First-principles data

chalcopyrite silver aluminum diselenide by SCAN => E_form -0.71 eV/atom
Ga4Te3SSe2 (Cm) by r2SCAN meta-GGA => E_form -0.53 eV/atom
BaSrIn2N2 (Imma) by DFT (PBEsol) => E_form -0.46 eV/atom
Ti5HfN6 (P-3m1) by HSE06 hybrid DFT => E_form -1.80 eV/atom
CaMg5As4 (P-3m1) by r2SCAN meta-GGA => E_form -0.95 eV/atom
AlGaS2Te (Cc) by PET-OMAD-S (machine-learned potential) => E_form -0.71 eV/atom
CoNi2Ag (R-3m) by r2SCAN meta-GGA => E_form 0.22 eV/atom
La5TiAl2C2 (I4/mmm) by PET-MAD-S 1.6 (machine-learned potential) => E_form -0.28 eV/atom
BeZn4Se5 (R3m) by DFT (PBEsol) => E_form -0.67 eV/atom
HfTiNbGe (P4mm) by r2SCAN+SOC => E_form -0.38 eV/atom
Pd8SnGe (C2/m) by BEEF-vdW => E_form -0.27 eV/atom
Zn4SSe2Te (Amm2) by DFT (PBEsol) => E_form -0.60 eV/atom
Y2Pt2Au (Immm) by HSE06 hybrid DFT => E_form -1.19 eV/atom
LaYCu2O6 (R32) by DFT (PBEsol) => E_form -2.06 eV/atom
CaH4Se2Br2 (C2/m) by MACE-MPA-0+D3(BJ) (machine-learned potential) => E_form -0.77 eV/atom
Rh3As2 (P-3m1) by SevenNet-0 (machine-learned potential) => E_form -0.38 eV/atom
AgAuIn2 (P-3m1) by HSE06 hybrid DFT => E_form -0.12 eV/atom
zinc aluminum selenide (ZnAl2Se4) (I-4) by DFT-LDA => E_form -0.80 eV/atom
LaNi2Ga2 (I4/mmm) by HSE06 hybrid DFT => E_form -0.55 eV/atom
Y2Pt3PdZn2 (P3m1) by rev-vdW-DF2 (remark: doubtful: it includes the strain energy of another functional's geometry) => E_form -0.94 eV/atom
NaAuP2 (Cm) by r2SCAN meta-GGA (remark: doubtful: it relaxed to a cell whose proportions differ from the given one's by over 8%) => E_form -0.35 eV/atom
ordered Mg0.75Zn0.25O (Pm-3m) by MS2 (remark: doubtful: it includes the strain energy of another functional's geometry) => E_form -2.41 eV/atom
AgCuAl2Se4 (I-4) by DFT (PBEsol) => E_form -0.58 eV/atom
BaSI (Immm) by r2SCAN meta-GGA => E_form -1.96 eV/atom
ordered Mg0.5Zn0.5Au (P4/mmm) by r2SCAN+SOC => E_form -0.42 eV/atom
Cs2Sn2O3 (R-3m) by GAM => E_form -1.32 eV/atom
digallium tritelluride (Ga2Te3) (P21/m) by revTPSS (remark: doubtful: it includes the strain energy of another functional's geometry) => E_form -0.23 eV/atom [observed: Ga2Te3 (α, F-43m): formation enthalpy = -239 kJ/mol]
ordered PbS0.2Te0.8 (R3m) by PET-OMat-S (machine-learned potential) (remark: doubtful: it relaxed to a cell whose proportions differ from the given one's by over 8%) => E_form -0.28 eV/atom
La2CuBiS5 (Ima2) by r2SCAN+D4 => E_form -1.64 eV/atom
PbCd5Se6 (R3) by SevenNet-0 (machine-learned potential) => E_form -0.59 eV/atom
La2Ru3Fe (R-3m) by r2SCAN meta-GGA (remark: doubtful) => E_form -0.10 eV/atom
Na2H6PtO6 (P-3) by optB86b-vdW (remark: doubtful: it includes the strain energy of another functional's geometry) => E_form -1.19 eV/atom